DFT results

[r²SCAN+rVV10] monoclinic AuSbSrTe₃ (P2₁/m): average QTAIM charge of Sr = 1.47 e, average QTAIM charge of Au = -0.33 e, average QTAIM charge of Sb = 0.73 e, average QTAIM charge of Te = -0.62 e
[r²SCAN] tetragonal intermetallic Ba₂MgPt₄Zn₃ (P4̄m2): average QTAIM charge of Ba = 1.30 e, average QTAIM charge of Mg = 1.53 e, average QTAIM charge of Pt = -1.26 e, average QTAIM charge of Zn = 0.31 e
[r²SCAN+rVV10] monoclinic Cs₂P₂Se₆Sn (P2₁/c): average QTAIM charge of Cs = 0.82 e, average QTAIM charge of Sn = 0.91 e, average QTAIM charge of P = 0.44 e, average QTAIM charge of Se = -0.57 e
[r²SCAN] rhombohedral intermetallic Ca₄MgGa₂ (R3̄m): average QTAIM charge of Ca = 1.25 e, average QTAIM charge of Mg = 0.33 e, average QTAIM charge of Ga = -2.67 e
[r²SCAN] Er3Ni6Ga2 (Im-3m): average QTAIM charge of Er = 1.32 e, average QTAIM charge of Ni = -0.56 e, average QTAIM charge of Ga = -0.30 e
[r²SCAN] monoclinic intermetallic Ba₃Cu₂Ga₃ (C2/m): average QTAIM charge of Ba = 1.15 e, average QTAIM charge of Cu = -0.53 e, average QTAIM charge of Ga = -0.80 e
[r²SCAN] ScZnSn (P63/mmc): average QTAIM charge of Sc = 1.36 e, average QTAIM charge of Zn = -0.34 e, average QTAIM charge of Sn = -1.02 e
[r²SCAN+rVV10] monoclinic C₁₀H₁₆ClN (P2₁): average QTAIM charge of C = 0.02 e, average QTAIM charge of H = 0.10 e, average QTAIM charge of N = -1.13 e, average QTAIM charge of Cl = -0.76 e
[r²SCAN+rVV10] monoclinic CH₄N₈O₄ (Pc): average QTAIM charge of C = 1.77 e, average QTAIM charge of H = 0.55 e, average QTAIM charge of O = -0.52 e, average QTAIM charge of N = -0.24 e
[r²SCAN] monoclinic intermetallic Au₈In₃ (C2/m): average QTAIM charge of Au = -0.34 e, average QTAIM charge of In = 0.90 e
[r²SCAN] monoclinic intermetallic MoNi₄Rh (C2/m): average QTAIM charge of Mo = 0.79 e, average QTAIM charge of Ni = -0.10 e, average QTAIM charge of Rh = -0.41 e
[r²SCAN] cubic intermetallic Sc₂RhAl (F4̄3m): average QTAIM charge of Sc = 1.32 e, average QTAIM charge of Rh = -2.60 e, average QTAIM charge of Al = -0.04 e
[r²SCAN+rVV10] monoclinic C₁₄H₁₆N₁₄Zn (C2/m): average QTAIM charge of Zn = 1.35 e, average QTAIM charge of C = 0.62 e, average QTAIM charge of N = -0.87 e, average QTAIM charge of H = 0.13 e
[r²SCAN] tetragonal scandium iridium zinc boride (Sc₂Ir₅ZnB₂) (P4/mbm): average QTAIM charge of Sc = 1.68 e, average QTAIM charge of Ir = -0.81 e, average QTAIM charge of Zn = 0.47 e, average QTAIM charge of B = 0.11 e
[r²SCAN] monoclinic sodium neodymium osmium oxide (NaNd₂OsO₆) (P2₁/c): average QTAIM charge of Na = 0.86 e, average QTAIM charge of Nd = 2.22 e, average QTAIM charge of Os = 2.29 e, average QTAIM charge of O = -1.26 e
[r²SCAN] orthorhombic yttrium hafnium nitride (YHf₂N₃) (Immm): average QTAIM charge of Y = 1.79 e, average QTAIM charge of Hf = 2.10 e, average QTAIM charge of N = -2.00 e